{"formula": "trigonal TiMoSi₂C₄", "sg": "P3m1, no. 156", "case": "at 8 GPa", "xc": "vdW-DF2", "volume [Å³/atom]": 12}
{"formula": "monoclinic Cs₂LaBiS₄", "sg": "P2/m, no. 10", "case": "on the lattice of Cs2LaBiSe4", "xc": "HSE06", "computed smallest direct gap [eV]": 2.547}
{"formula": "IrPt", "sg": "Pm-3m", "xc": "RPA@PBEsol", "remark": "doubtful: it includes the strain energy of another functional's geometry", "formation energy [eV/atom]": 0.4}
{"formula": "tetragonal AgSnSeF", "sg": "P4/nmm, no. 129", "xc": "r2SCAN", "volume [Å³/atom]": 20}
{"formula": "rhombohedral RbICl₂", "sg": "R3̄m, no. 166", "xc": "HSE03", "computed smallest direct gap [eV]": 3.494, "hole mass (harmonic mean over directions) [m_e]": 1.455}
{"formula": "tetragonal Sc₂LaNi", "sg": "P4mm, no. 99", "xc": "PBEsol", "formation energy [eV/atom]": -0.1}
{"formula": "RbCdSbF6", "sg": "P312", "xc": "SevenNet-0 (machine-learned potential)", "formation energy [eV/atom]": -2.4}
{"formula": "CuMn2InTe4", "sg": "I-42m", "xc": "B3LYP", "transverse speed of sound in a polycrystal [km/s]": 1.823, "elastic Debye temperature [K]": 189.3}
{"formula": "cubic Ba₃MgGe₂", "sg": "Pn3̄m, no. 224", "xc": "r2SCAN", "volume [Å³/atom]": 39}
{"formula": "tetragonal Fr₂NaGaCl₅F", "sg": "I4mm, no. 107", "xc": "N12", "remark": "doubtful: it includes the strain energy of another functional's geometry", "energy of mixing from Fr2NaGaF6 and Fr2NaGaCl6 in the Fm-3m structure [meV/atom]": 14.53}
{"formula": "BaCdAgGe2", "sg": "I-4m2", "xc": "r2SCAN", "density of states within about 0.2 eV of the Fermi level [states/eV per atom]": 0.252, "Drude plasma energy (mean over directions) [eV]": 4.304, "Drude plasma energy (in the basal plane) [eV]": 4.326, "Drude plasma energy (along c) [eV]": 4.261, "resistivity times mean free path, ρλ (mean over directions) [10⁻¹⁶ Ω m²]": 21.57, "resistivity times mean free path, ρλ (in the basal plane) [10⁻¹⁶ Ω m²]": 21.77}
{"formula": "K2TlAsI6", "sg": "R3", "xc": "HSE06", "computed smallest direct gap [eV]": 1.872}
{"formula": "orthorhombic GaAlNP", "sg": "P222₁, no. 17", "xc": "r2SCAN", "computed band gap [eV]": 0.0}
{"formula": "rhombohedral Cd₅SSe₄", "sg": "R3m, no. 160", "xc": "r2SCAN", "volume [Å³/atom]": 28}
{"formula": "tetragonal Rb₂AgNbO₄", "sg": "I4̄, no. 82", "xc": "r²SCAN+D3(BJ)-ATM", "computed band gap [eV]": 2.6}
{"formula": "BNbO4", "sg": "F-43m", "xc": "PBEsol", "remark": "without LO-TO splitting", "highest zone-center phonon frequency [cm-1]": 1119}
{"formula": "ZrTi2SSe5", "sg": "Cm", "xc": "BEEF-vdW", "volume [Å³/atom]": 25}
{"formula": "tetragonal LiIn₂SbTe₂", "sg": "I4̄m2, no. 119", "case": "+1.5% biaxial strain in the (110) plane", "xc": "TM", "volume [Å³/atom]": 33}
{"formula": "tetragonal ZnGa₂SiP₄", "sg": "I4̄2m, no. 121", "xc": "PBEsol", "volume [Å³/atom]": 19}
{"formula": "hexagonal ZrGa₂", "sg": "P6/mmm, no. 191", "case": "+4.5% shear strain between [0001] and [11-20]", "xc": "LDA", "lowest optical phonon at the zone centre (negative if imaginary) [cm⁻¹]": -27.94}
{"formula": "trigonal NaRhSe₂", "sg": "P3̄m1, no. 164", "xc": "PBEsol", "lowest optical phonon at the zone centre (negative if imaginary) [cm⁻¹]": 118.5}
{"formula": "monoclinic PbMg₄TeS₂Se₂", "sg": "Cm, no. 8", "xc": "PET-OMAD-S (machine-learned potential)", "volume [Å³/atom]": 22}
{"formula": "Sn3SeS5", "sg": "P3m1", "case": "+0.75% biaxial strain in the (0001) plane", "xc": "r²SCAN+D3(BJ)", "remark": "without LO-TO splitting", "highest zone-center phonon frequency [cm-1]": 351}
{"formula": "tetragonal InAl₄N₅", "sg": "I4̄, no. 82", "xc": "r2SCAN", "bulk modulus [GPa]": 196}